According to r2SCAN+rVV10, C4H8CuN2O6 in #14 has an electron effective mass along the b axis of 6.2 m₀ and an electron effective mass along the c axis of 9.8 m₀.

According to r2SCAN+rVV10, C15H20O3 in P-1 has an electron effective mass at 10° from the normal to the bc plane of 4.7 m₀ and an effective electron mass along a direction 7° from [010] of 18 m₀.

At the r2SCAN+rVV10 level, Sr5N2S2 in #12 shows a conduction-band effective mass of 0.34 m₀.

According to r²SCAN, Ga2Au4Y3 in #12 has a L* (CIELAB colour) of 77, an a* coordinate in CIELAB color space of 1, a yellowness (b*) of 9 and a chroma C* of 9.

At the r²SCAN level, Y4CoPd3 in Pmm2 (remark: metallic, and in good metals electrons carry most of the heat) shows a K/G of 2.94, a speed of sound (longitudinal) of 4.11 km/s, a transverse wave speed c_T of 1.99 km/s, a Debye sound velocity v_D of 2.23 km/s, a Debye temperature of 238 K and a minimum lattice thermal conductivity of 0.58 W m-1 K-1.

At the r²SCAN level, C1b CoMnSb shows a Mn atomic magnetic moment μ(Mn) of 3.68 μ_B, a Co atomic magnetic moment μ(Co) of -0.52 μ_B and a Sb atomic magnetic moment μ(Sb) of -0.05 μ_B.

According to r²SCAN, Na2UO15I4 in #5 has an E_f of -1.01 eV atom⁻¹.

At the r²SCAN level, SnGa3Pd in #11 shows a cell volume per atom of 18.6 Å³/atom.

According to r2SCAN+rVV10, ordered Sr0.5Ca0.5Bi in #123 has an orbital-resolved DOS at E_F for Sr 4d (eV⁻¹ per Sr atom) of 0.16, an orbital-resolved DOS at E_F for Ca 3d (eV⁻¹ per Ca atom) of 0.15, an orbital-resolved DOS at E_F for Bi 6s (eV⁻¹ per Bi atom) of 0.018 and an orbital-resolved DOS at E_F for Bi 6p (eV⁻¹ per Bi atom) of 0.47.

At the r²SCAN level, Sn4InS5 in #87 shows a volume-specific absorption cross-section σ_abs/V of a small sphere in H₂O (400–700 nm) of 9.9 μm²/μm³ and a volume-specific absorption cross-section σ_abs/V of a small sphere in H₂O (700–1350 nm) of 3.6 μm²/μm³.

According to r²SCAN, Zn2Pd2Mg7 in #12 has an elastic modulus c11 of 119 GPa, an elastic modulus c12 of 45.6 GPa, an elastic modulus c13 of 26.7 GPa, an elastic modulus c22 of 101 GPa, an elastic modulus c23 of 46.3 GPa and an elastic modulus c33 of 126 GPa.

At the r²SCAN level, Ni15ZrSi4 in #123 shows a V_zz(Zr) of 1.47 ×10²¹ V/m², an asymmetry parameter of the electric field gradient at Zr of 0.00, a magnitude of the Zr quadrupole coupling constant of 6.26 MHz and a position of the highest-frequency peak in the zirconium NQR spectrum of 1.88 MHz.

According to r²SCAN, In2PdSc in #63 has a V_zz(Sc) of 2.38 ×10²¹ V/m², an asymmetry parameter of the electric field gradient at Sc of 0.91, a magnitude of the Sc quadrupole coupling constant of 12.7 MHz, a position of the highest-frequency peak in the scandium NQR spectrum of 2.47 MHz, a V_zz(Pd) of 3.38 ×10²¹ V/m² and an asymmetry parameter of the electric field gradient at Pd of 0.57.

At the r2SCAN+rVV10 level, MgFr2Te2 in #72 shows a cell volume per atom of 45.9 Å³/atom.

According to r²SCAN, AgBa2Ge in #11 has a Ge 4p electron count per atom (filled states) of 4.0 and an occupied Ge 4p band center relative to the Fermi level of -1.33 eV.

At the r²SCAN level, PtNiV in #59 shows a reflectivity for light of wavelength 450 nm of 67 %, a reflectivity for light of wavelength 550 nm of 61 %, a reflectivity for light of wavelength 633 nm of 60 % and a reflectivity for light of wavelength 650 nm of 60 %.

According to r²SCAN, Ga2ZnAgMg in #63 has a width of the hyperbolic region of 0.00 eV and a mean interband ε″ (800–2500 nm) of 75.

At the r²SCAN level, InAgTeS4 in #74 shows an electron effective mass along the b axis of 0.17 m₀, an electron effective mass along the c axis of 0.42 m₀ and an electron effective mass along the a axis of 0.48 m₀.

At the r2SCAN+U+rVV10 level, Ba2VCl6 in P21/c shows an E_f of -2.51 eV atom⁻¹.

According to r²SCAN, HfO2 in Pca21 has a conduction-band effective mass of 2.20 m₀.

At the r2SCAN+U level, Ni5SbP6O24 in #146 shows an average Ni Bader charge of 1.51 e, an average Sb Bader charge of 3.25 e, an average P Bader charge of 3.89 e and an average O Bader charge of -1.42 e.

At the r2SCAN+U level, Cr5O10P2 in #2 shows a V_zz(P) of 2.97 ×10²¹ V/m² and an asymmetry parameter of the electric field gradient at P of 0.87.

At the r2SCAN shifted to the HSE06 gap level, SmNdNa2S4 in #10 (remark: 4f levels left out) shows a threshold energy for direct absorption of 1 per micrometer of 3.69 eV, a calculated blueshift of the absorption onset from the bandgap of 0.61 eV, a threshold energy for direct absorption of 10 per micrometer of 3.76 eV, a linear absorption coefficient (direct transitions, 589 nm) of 0.00 per μm and a limiting efficiency of a 0.5-micrometre-thick solar cell based on the direct absorption spectrum of 0.5 %.

According to r²SCAN, SnCrAuS3 in #63 has a conduction-band effective mass of 1.00 m₀.

According to HSE, ScMn3Ba4O12 in #166 has a maximum magnitude of the atomic-sphere moment μ(Mn) of 2.56 μ_B and a maximum magnitude of the atomic-sphere moment μ(O) of 0.14 μ_B.

According to r²SCAN, Sn4Ga3AgSr2 in #115 has a volume-specific absorption cross-section σ_abs/V of a small sphere in H₂O (400–700 nm) of 12 μm²/μm³ and a volume-specific absorption cross-section σ_abs/V of a small sphere in H₂O (700–1350 nm) of 4.9 μm²/μm³.

At the r²SCAN level, LaNb7O19 in P321 shows a basal-plane hole effective mass of 1.9 m₀.

At the r²SCAN level, Al3Zn5Dy in #139 shows a Dy 5d electron count per atom (filled states) of 3.0, an occupied Dy 5d band center relative to the Fermi level of -2.66 eV, a Zn 3d electron count per atom (filled states) of 9.9, an occupied Zn 3d band center relative to the Fermi level of -8.01 eV, an Al 3p electron count per atom (filled states) of 2.7 and an occupied Al 3p band center relative to the Fermi level of -4.05 eV.

According to r²SCAN, InZn2AsO6 in #15 has a hydrostatic pressure coefficient of the energy gap of 36.9 meV/GPa, a calculated volumetric deformation potential of the energy gap of -5.75 eV, a calculated volume deformation potential of the minimum direct band gap of -6.04 eV and a B of 156 GPa.

At the r²SCAN level, ZnRuNiTi in #47 shows a V_zz(Ti) of 1.82 ×10²¹ V/m², an asymmetry parameter of the electric field gradient at Ti of 0.46, a magnitude of the Ti quadrupole coupling constant of 10.9 MHz, a position of the highest-frequency peak in the titanium NQR spectrum of 2.28 MHz, a V_zz(Ni) of -2.80 ×10²¹ V/m² and an asymmetry parameter of the electric field gradient at Ni of 0.93.

According to r2SCAN+U, WVF6 in #148 has a magnitude of m_s(V) with SOC of 2.19 μ_B, a magnitude of m_s(W) with SOC of 1.03 μ_B and a net spin moment with SOC of 4.95 μB per formula unit.

According to r2SCAN+rVV10, V2TiNa3Te6 in #12 has a cell volume per atom of 26.2 Å³/atom.